Computed values

When a (101̄0)-oriented Pr₂Zn₆Ge₃ surface (P6̄2m) (outermost layer Ge, subsurface Pr) is calculated with DFT (r2SCAN), the work function Φ is 3.41 eV. We ran hybrid DFT (HSE06) on a (011)-oriented Li₂CoGeS₄ surface (Pc) (outermost layer half a plane of Li, subsurface S, from the bulk band edges) and found that its VBM depth below vacuum is 6.72 eV.